Compound, Space group, System, Functional, Remark, Result
Sr2LiGe3, "Fddd, #70", "relaxed using the r2SCAN functional, a the shortest axis and c the longest", r2SCAN + SOC, "its Fermi surface is small, so slight doping could change this greatly", G/A (ballistic) across (001) 0.0337 ×10¹⁵ S/m²; G/A (ballistic) across (100) 0.0368 ×10¹⁵ S/m²; G/A (ballistic) across (010) 0.0555 ×10¹⁵ S/m²; G/A (ballistic) across (110) 0.0440 ×10¹⁵ S/m²; G/A (ballistic) across (101) 0.0367 ×10¹⁵ S/m²; G/A (ballistic) across (011) 0.0487 ×10¹⁵ S/m²
CsCl-type AuLu, -, DFT-r2SCAN optimised crystal structure, r²SCAN, -, G/A (ballistic) across (001) 0.609 ×10¹⁵ S/m²; G/A (ballistic) across (110) 0.690 ×10¹⁵ S/m²; G/A (ballistic) across (111) 0.733 ×10¹⁵ S/m²
PtTe, "R-3m, #166", DFT-r2SCAN optimised crystal structure, HSE, "without dispersion, so weakly bound layers or chains may lie too far apart", G/A (ballistic) across (0001) 0.477 ×10¹⁵ S/m²; G/A (ballistic) across (10-10) 0.671 ×10¹⁵ S/m²; G/A (ballistic) across (11-20) 0.671 ×10¹⁵ S/m²; G/A (ballistic) across (10-11) 0.669 ×10¹⁵ S/m²
L10 silver antimony telluride, -, DFT-r2SCAN optimised crystal structure, HSE, "without dispersion, so weakly bound layers or chains may lie too far apart; the lattice has imaginary phonons at 295 K in one or more functionals", G/A (ballistic) across (001) 0.203 ×10¹⁵ S/m²; G/A (ballistic) across (100) 0.315 ×10¹⁵ S/m²; G/A (ballistic) across (110) 0.276 ×10¹⁵ S/m²; G/A (ballistic) across (101) 0.306 ×10¹⁵ S/m²; G/A (ballistic) across (111) 0.289 ×10¹⁵ S/m²
Heusler ZnNi2Ge, -, DFT-r2SCAN optimised crystal structure, GGA-PBEsol, -, G/A (ballistic) across (001) 1.06 ×10¹⁵ S/m²; G/A (ballistic) across (110) 1.04 ×10¹⁵ S/m²; G/A (ballistic) across (111) 1.05 ×10¹⁵ S/m²
Rh2LiSi2, "P4/mbm, #127", DFT-r2SCAN optimised crystal structure, r²SCAN, -, G/A (ballistic) across (001) 0.435 ×10¹⁵ S/m²; G/A (ballistic) across (100) 0.389 ×10¹⁵ S/m²; G/A (ballistic) across (110) 0.386 ×10¹⁵ S/m²; G/A (ballistic) across (101) 0.423 ×10¹⁵ S/m²; G/A (ballistic) across (111) 0.411 ×10¹⁵ S/m²
Au2Y, "I4/mmm, #139", -, TASK, not checked against measurements, G/A (ballistic) across (001) 0.514 ×10¹⁵ S/m²; G/A (ballistic) across (100) 0.446 ×10¹⁵ S/m²; G/A (ballistic) across (110) 0.459 ×10¹⁵ S/m²; G/A (ballistic) across (101) 0.469 ×10¹⁵ S/m²; G/A (ballistic) across (111) 0.469 ×10¹⁵ S/m²; orientation-averaged ballistic conductance per unit area 0.486 ×10¹⁵ S/m²
Ni3Y2Si5, "Ibam, #72", "r²SCAN geometry, c < a < b setting", r2SCAN + SOC, -, G/A (ballistic) across (111) 0.333 ×10¹⁵ S/m²
Ru2CaGe2, "I4/mmm, #139", DFT-r2SCAN optimised crystal structure, HSE, -, G/A (ballistic) across (001) 0.168 ×10¹⁵ S/m²; G/A (ballistic) across (100) 0.289 ×10¹⁵ S/m²; G/A (ballistic) across (110) 0.282 ×10¹⁵ S/m²; G/A (ballistic) across (101) 0.286 ×10¹⁵ S/m²; G/A (ballistic) across (111) 0.283 ×10¹⁵ S/m²
AuLaSb2, "P4/nmm, #129", DFT-r2SCAN optimised crystal structure, GGA-PBEsol, "without dispersion, so weakly bound layers or chains may lie too far apart", G/A (ballistic) across (001) 0.109 ×10¹⁵ S/m²; G/A (ballistic) across (100) 0.401 ×10¹⁵ S/m²; G/A (ballistic) across (110) 0.344 ×10¹⁵ S/m²; G/A (ballistic) across (101) 0.375 ×10¹⁵ S/m²; G/A (ballistic) across (111) 0.332 ×10¹⁵ S/m²
OsSc3C4, "Immm, #71", "relaxed using the r2SCAN functional, a the shortest axis and c the longest", r2SCAN + SOC, -, G/A (ballistic) across (001) 0.177 ×10¹⁵ S/m²; G/A (ballistic) across (100) 0.299 ×10¹⁵ S/m²; G/A (ballistic) across (010) 0.614 ×10¹⁵ S/m²; G/A (ballistic) across (110) 0.444 ×10¹⁵ S/m²; G/A (ballistic) across (101) 0.296 ×10¹⁵ S/m²; G/A (ballistic) across (011) 0.582 ×10¹⁵ S/m²
LiRh2Ge, Fm-3m, r2SCAN structure, GGA-PBEsol, -, G/A (ballistic) across (001) 0.695 ×10¹⁵ S/m²; G/A (ballistic) across (110) 0.675 ×10¹⁵ S/m²; G/A (ballistic) across (111) 0.683 ×10¹⁵ S/m²
Sn2Nb, "Fddd, #70", "relaxed using the r2SCAN functional, a the shortest axis and c the longest", HSE, -, G/A (ballistic) across (111) 0.360 ×10¹⁵ S/m²
GaZnLa, "P63/mmc, #194", DFT-r2SCAN optimised crystal structure, LAK, -, G/A (ballistic) across (0001) 0.179 ×10¹⁵ S/m²; G/A (ballistic) across (10-10) 0.239 ×10¹⁵ S/m²; G/A (ballistic) across (11-20) 0.248 ×10¹⁵ S/m²; G/A (ballistic) across (10-11) 0.244 ×10¹⁵ S/m²
TaNi2Te2, Pnma, "r2SCAN structure, axes b < a < c", HSE, "without dispersion, so weakly bound layers or chains may lie too far apart", G/A (ballistic) across (001) 0.0337 ×10¹⁵ S/m²; G/A (ballistic) across (100) 0.417 ×10¹⁵ S/m²; G/A (ballistic) across (010) 0.399 ×10¹⁵ S/m²; G/A (ballistic) across (110) 0.412 ×10¹⁵ S/m²; G/A (ballistic) across (101) 0.393 ×10¹⁵ S/m²; G/A (ballistic) across (011) 0.391 ×10¹⁵ S/m²